Computed values

B6P5As in Cm by r2SCAN meta-GGA → calculated band gap 1.3 eV